Simulation summary

Compound; Functional; Remark; Result
Fm-3m VH2(111) on P42/nmc HfO2(001); r2SCAN+rVV10 with HSE06 band edges; this method failed a lab check: a barrier's change between two metals on one substrate; "electron barrier 1.81 eV; hole barrier 4.49 eV"
Pd (111) deposited on SrO (001); r2SCAN+rVV10 with HSE06 band edges; -; electron barrier 2.97 eV
InAs (110)/Nb interface; r2SCAN with HSE06 band edges; "this method failed a lab check: a barrier's change between two contacts on one III–V crystal; this method failed a lab check: a barrier's change between two nitrides or other such compounds on Si or Ge"; "electron barrier -0.27 eV; hole barrier 0.52 eV"
Ni2Ga3 on H-terminated diamond(001); r2SCAN with HSE06 band edges; this method failed its lab check; "electron barrier 4.89 eV; hole barrier 0.41 eV"